BaSrAuAs (No. 216)
functional: r2SCAN and r2SCAN+rVV10
largest Pockels coefficient: 1.93 pm/V
largest n3r: 130 pm/V
largest n3r over the permittivity along the field: 4.21 pm/V
refractive index: 4.064

La2MnN3 (Immm), at 300 K
functional: r2SCAN
lattice thermal conductivity (a): 9.2 W/(m K)
lattice thermal conductivity (b): 12 W/(m K)
lattice thermal conductivity (c): 8.7 W/(m K)

HgCdS2 (No. 33)
functional: r2SCAN+rVV10
remark: without LO-TO splitting
highest zone-center phonon: 297 cm-1

Sr2BN2F (No. 62), mobile electrons
functional: HSE06 + SOC
Seebeck coefficient at 300 K (doping 1e+18 per cm³): -392 μV/K
Seebeck coefficient at 300 K (doping 1e+19 per cm³): -203 μV/K
Seebeck coefficient at 300 K (doping 1e+20 per cm³): -62 μV/K

Sr2CaTe3 (Immm)
functional: r2SCAN+rVV10
remark: without LO-TO splitting
highest zone-center phonon: 172 cm-1

BaMgS2 (Pnma)
functional: r2SCAN and r2SCAN+rVV10
electronic permittivity: 4.40
ionic permittivity: 6.65
refractive index: 2.10
birefringence: 0.022
reflectance below the gap: 0.126
electronic polarisability: 13.2 Å³ per formula unit

CdS (No. 59), at T = 300 K
functional: r2SCAN+rVV10
frequency below which heat is carried (50%): 29 cm-1
frequency below which heat is carried (90%): 95 cm-1

BaSrMgSi2O7 (No. 4)
functional: r2SCAN
remark: signs depend on the cell's orientation
Pockels coefficient (r12): -0.10 pm/V
Pockels coefficient (r61): 0.02 pm/V

BaZn(SO4)2 (P-3)
functional: r2SCAN
rms displacement along one axis at 298 K (Ba): 0.095 Å
rms displacement along one axis at 298 K (Zn): 0.091 Å
rms displacement along one axis at 298 K (S): 0.081 Å
rms displacement along one axis at 298 K (O): 0.109 Å

Li3LaBi2 (No. 164)
functional: r2SCAN + SOC
remark: The undoped crystal's own electrons and holes change the coefficient by 10 μV/K or more up to 10¹⁹ per cm³ at 300 K, up to 10²⁰ at 600 K and up to 10²⁰ at 900 K, and the second set's often at heavier doping and lower temperature too. Those values, of which some even have their sign reversed, hang on the overlap, and on giving electrons and holes the same relaxation time. r2SCAN can close a real gap. HSE06 gives these bands no gap
undoped Seebeck coefficient (a, 300 K): -73 μV/K
undoped Seebeck coefficient (a, 600 K): -53 μV/K
undoped Seebeck coefficient (a, 900 K): -44 μV/K
undoped Seebeck coefficient (c, 300 K): 35 μV/K
undoped Seebeck coefficient (c, 600 K): 55 μV/K
undoped Seebeck coefficient (c, 900 K): 78 μV/K

Pt2RhSn (No. 123)
functional: PBEsol + SOC
plasma energy (a): 3.1 eV
plasma energy (c): 3.8 eV

Zr2ON2 (No. 1)
functional: r2SCAN
remark: signs depend on the cell's orientation
Pockels coefficient (r22): 2.97 pm/V
Pockels coefficient (r11): 2.88 pm/V
Pockels coefficient (r32): -2.27 pm/V
Pockels coefficient (r43): -2.14 pm/V
Pockels coefficient (r31): -1.61 pm/V
Pockels coefficient (r53): -1.41 pm/V

Fe2Se3 (No. 12), at T = 300 K
functional: r2SCAN
frequency below which heat is carried in 100 nm grains (50%): 51 cm-1
frequency below which heat is carried in 100 nm grains (90%): 143 cm-1

C2H8B2F6LiNO (No. 63)
functional: r2SCAN+rVV10
vibrational free energy (50 K): 182 meV/atom
vibrational free energy (100 K): 181 meV/atom
vibrational free energy (200 K): 174 meV/atom
vibrational free energy (298 K): 163 meV/atom
vibrational free energy (600 K): 107 meV/atom
vibrational free energy (1000 K): -10 meV/atom

ZrTiN (Pmmn)
functional: r2SCAN
resistivity at 300 K (a): 29 μΩ cm
resistivity at 300 K (b): 44 μΩ cm
resistivity at 300 K (c): 64 μΩ cm

Mn6O7F5 (Cm)
functional: r2SCAN+U and HSE06
elastic constant (C46): 34.3 GPa

HfZr2Ni4Bi2Sb2 (No. 121), at T = 600 K
functional: r2SCAN
frequency below which heat is carried (50%): 48 cm-1
frequency below which heat is carried (90%): 124 cm-1

SrMnHfN3 (No. 11)
functional: r2SCAN+U
remark: without LO-TO splitting
highest zone-center phonon: 704 cm-1

MnIn2SeS3 (No. 1)
functional: r2SCAN+rVV10
highest phonon frequency: 339 cm-1
highest longitudinal phonon frequency at gamma: 339 cm-1
mean phonon frequency: 184 cm-1
Debye temperature of the mean phonon frequency: 352 K
widest phonon gap: 43 cm-1
zero point energy: 34.1 meV/atom

PbZrS3 (No. 62), mobile electrons
functional: r2SCAN + SOC
Seebeck coefficient at 900 K (doping 1e+18 per cm³): -733 μV/K
Seebeck coefficient at 900 K (doping 1e+19 per cm³): -535 μV/K
Seebeck coefficient at 900 K (doping 1e+20 per cm³): -337 μV/K
Seebeck coefficient at 900 K (doping 1e+21 per cm³): -143 μV/K

HgCdTe2 (Pmn21)
functional: r2SCAN+rVV10 and r2SCAN
mean electronic permittivity: 10.09

KNaTeO3·3H2O (P31c)
functional: r2SCAN
refractive indices for light polarised (across c): 1.631
refractive indices for light polarised (along c): 1.590

Cu2MgSiSe3S (No. 8)
functional: r2SCAN + SOC
undoped conductivity over relaxation time (best conducting, 900 K): 0.0010 ×10¹⁸ per Ω m s
undoped conductivity over relaxation time (second, 900 K): 0.00097 ×10¹⁸ per Ω m s
undoped conductivity over relaxation time (third, 900 K): 0.00090 ×10¹⁸ per Ω m s

Sr2FeOsO6 (Fm-3m)
functional: r2SCAN+U
remark: has imaginary modes
most imaginary phonon frequency: -128 cm-1
highest phonon frequency: 815 cm-1